The 193Ir Mössbauer spectrum of H5 Ir1 Y1 (Immm) was studied in DFT (r2SCAN), where its Mössbauer quadrupole splitting of iridium equals 5.95 mm/s, its Vzz at the Ir nucleus equals 38.3 ×10²¹ V/m² and its η of the EFG at Ir equals 0.20.

The 197Au Mössbauer spectrum of At1 Au1 Ba2 (R-3m) was studied in r2SCAN+rVV10, where its Mössbauer quadrupole splitting of gold equals -0.13 mm/s, its Vzz at the Au nucleus equals -1.19 ×10²¹ V/m² and its η of the EFG at Au equals 0.00.

The 193Ir Mössbauer spectrum of Ir1 Ru1 V1 (Cmcm) was studied in DFT (r2SCAN), where its Mössbauer quadrupole splitting of iridium equals 1.16 mm/s, its Vzz at the Ir nucleus equals 7.32 ×10²¹ V/m² and its η of the EFG at Ir equals 0.42.

The 197Au Mössbauer spectrum of La2AuGa2 (C2/m) was studied in DFT (r2SCAN), where its Mössbauer quadrupole splitting of gold equals 3.41 mm/s, its Vzz at the Au nucleus equals 31.7 ×10²¹ V/m² and its η of the EFG at Au equals 0.30.